Computed values

r²SCAN + SOC gives Al2SrTe4 (I422) a valence-band spin-splitting energy of 0.00 meV, a valence-band spin-splitting constant of 0.07 eV Å and a conduction band spin-splitting energy of 0.00 meV. DFT (r2SCAN) gives CoLa8Pd2Rh (P2/m) an enthalpy of formation of -0.4 eV/atom. DFT (r2SCAN) gives La2NiGa12 (P4/nbm) an absolute value of eQV_zz/h at the nickel nucleus of 7.37 MHz and a max. NQR freq. (Ni) of 3.69 MHz. DFT (r2SCAN) predicts that KLi2RbS2 (P4mm) has a number of 4p electrons per rubidium atom in filled states of 6.0, an occupied Rb 4p band centre relative to the VBM of -10.51 eV, a number of 3p electrons per potassium atom in filled states of 6.0, an occupied K 3p band centre relative to the VBM of -13.54 eV, a number of 3p electrons per sulfur atom in filled states of 5.4 and an occupied S 3p band centre relative to the VBM of -0.94 eV. DFT (r2SCAN) predicts that Ni3Pd4Ta2 (C2/m) has a reflectivity at 450 nm of 57 %, a reflectivity at 550 nm of 56 %, a reflectivity at 633 nm of 55 % and a reflectivity at 650 nm of 55 %. DFT (r2SCAN) predicts that Rh6IrPd (C2/m) has a spectral position of the reflectivity minimum of 400 nm and a reflectivity at the dip wavelength of 74 %. DFT (r2SCAN) predicts that Ho3ReO7 (C2221) has a G-modulus of 84.0 GPa, a Young's modulus of 215 GPa, a Poisson's ratio (μ) of 0.28, a density of 9.25 g/cm³, a bulk modulus of 158 GPa and a universal anisotropy of 0.22. DFT (r2SCAN) gives CuPt3Sr4 (Pmm2) a G-modulus of 24.1 GPa, a Young's modulus of 62.1 GPa, a Poisson's ratio (μ) of 0.29, a density of 7.76 g/cm³, a bulk modulus of 48.9 GPa and a universal anisotropy of 0.15. DFT (r2SCAN) predicts that CeB2C2 (P4/mbm) has a cerium 5d density of states at the Fermi energy per eV per cerium atom of 0.36, a cerium 4f density of states at the Fermi energy per eV per cerium atom of 1.13, a boron 2p density of states at the Fermi energy per eV per boron atom of 0.089 and a carbon 2p density of states at the Fermi energy per eV per carbon atom of 0.052. DFT (r2SCAN) predicts that Y2ScRu3 (Cmmm) has a calculated E_gap of 0.0 eV. DFT (r2SCAN) gives Hf2In3Ti4 (C2/m) a worst-axis ρ0λ of 58.1 ×10⁻¹⁶ Ω m². r²SCAN+rVV10 predicts that La5Sb4Te (Immm) has a bulk modulus of 58 GPa. r²SCAN+rVV10 predicts that Br4F2K2Re (C2/m) has an E above hull of 33 meV per atom, an E_coh of 3.63 eV/atom, a density of 4.41 g/cm³ and a formation energy per atom including spin-orbit coupling of -1.676 eV/atom. DFT (r2SCAN) predicts that Y6AlSi2 (Immm) has a magnetic moment of 0.0 μB/atom. DFT (r2SCAN) gives Ga3Ir4La2Mg (P-4m2) an interband imaginary permittivity ε″ at 0.5 eV of 46, an interband imaginary permittivity ε″ at 0.75 eV of 31, an interband imaginary permittivity ε″ at 1 eV of 22, an interband imaginary permittivity ε″ at 1.25 eV of 27, an interband imaginary permittivity ε″ at 1.5 eV of 26 and an interband imaginary permittivity ε″ at 2 eV of 22. DFT (r2SCAN) predicts that Cd2O6PaTl (R3) has a calculated E_gap of 2.0 eV.